Simulation summary

Task: estimate the RPBE//r²SCAN+rVV10 result for the reaction O-H* + SiMe3(NEt2) → O-SiMe3* + HNEt2 (first ligand exchange) on hydroxylated α-Al2O3(0001), with 15.3 bridging OH per nm² (1.37 nm² cell) (remark: r2SCAN+rVV10 missed its lab check on barriers).
Answer: Ea from the adsorbed state 2.54 eV, relative energy of the transition state (zero = separated reactants) 3.08 eV, reverse reaction barrier relative to the adsorbed product state 2.53 eV and energetic span of the reaction path, desorption included (largest rise from any state to a later one) 3.08 eV

Task: estimate the PBEsol ΔSCF on r²SCAN+rVV10 geometries result for an Al atom (bonded to 3 C, and to N of the surface) of intact adsorbed AlEt3 on (0001) face of beta-Si₃N₄ bearing 6.0 NH₂ and 6.0 NH species per square nanometre (θ = 0.67 nm⁻²) (remark: not checked against measurements).
Answer: aluminum 2p3/2 binding energy minus that of aluminum bonded to 3 carbon atoms in gaseous AlEt3 -3.17 eV